Q: What does r2SCAN+U give for MgV₂O₄ (space group I4₁/a)?
A: The magnetization M is 0.0 μ_B/atom.